## Ba4BiSbO (space group I4mm)
r2SCAN+rVV10 shifted to the HSE06 gap results
refractive index at long wavelengths: 2.90
electronic permittivity: 8.38
refractive index at 589 nm: 3.53
birefringence at long wavelengths: 0.055
birefringence at 589 nm: 0.479
onset of direct absorption at 1 per μm: 1.15 eV

## HfTi2N3 (space group Immm)
r2SCAN results
daylight through a 10 nm film: 69 %
width of hyperbolic range: 0.00 eV
mean interband ε2 from 800 to 2500 nm: 21

## OsGaSr2O6 (space group Fm-3m, No. 225)
r2SCAN results
energy above hull: 5 meV/atom
cohesive energy: 5.45 eV/atom
density: 7.36 g/cm³
formation energy with spin-orbit coupling: -2.296 eV/atom

## Ca5Sn3Br16 (space group Cm)
r2SCAN+rVV10 results
formation energy: -1.72 eV/atom

## TiZnO3 (space group R-3c, No. 167)
r2SCAN results
distance to the next valence band: 0.00 eV

## Co2ZnSi (space group Fm-3m)
r2SCAN results
absorption of a small sphere in water (400 to 700 nm): 20 μm²/μm³
absorption of a small sphere in water (700 to 1350 nm): 6.6 μm²/μm³

## RuNb2Si2 (space group C2/m, No. 12)
r2SCAN results
calculated band gap: 0.00 eV

## Hf4Ir7Ge6 (space group Im-3m)
r2SCAN results
unscreened plasma energy of free electrons: 2.44 eV
lowest plasmon: 21.09 eV
sunlight absorbed by an opaque piece: 52 %
daylight through a 10 nm film: 20 %
mean interband ε2 from 800 to 2500 nm: 8.1

## Co9CeSi4 (space group I4/mcm, No. 140)
r2SCAN+SOC results
orbital moments (spins along c, Ce): -0.050 μB
orbital moments (spins along a, Ce): -0.093 μB

## GaFrGe (space group P-6m2, No. 187)
r2SCAN results
permittivity at 633 nm (ε1): 6.3
permittivity at 633 nm (ε2): 6.4

## C8H24Cl2N4 (space group P21/c, No. 14)
r2SCAN+rVV10 shifted to the HSE06 gap results
refractive index at 589 nm (along b): 1.60
refractive index at 589 nm (nearly perpendicular to the bc plane): 1.60
refractive index at 589 nm (at 5° from c): 1.62

## Hf3InC2 (space group P63/mmc)
r2SCAN results
electrons per atom (filled shells, Hf 5d): 2.9
electrons per atom (filled shells, In 5s): 1.1
band centre from the Fermi level (filled shells, In 5s): -5.42 eV
electrons per atom (filled shells, In 5p): 2.3
band centre from the Fermi level (filled shells, In 5p): -2.55 eV
electrons per atom (filled shells, C 2p): 3.3